Task: estimate the AM05 result for InGaBP3 (P3m1) (-1% uniaxial strain along [0001]).
Answer: strain energy per atom 1.138 meV atom⁻¹ and uniaxial normal stress (compression negative) -1.923 GPa